First-principles data

Compound & Space group & Functional & Incompressibility [GPa] \\
\hline
YAgZnP2 & P3m1 & DFT (PBEsol) & 95 \\
B2Al2N3P & Pm & DFT (PBEsol) & 203 \\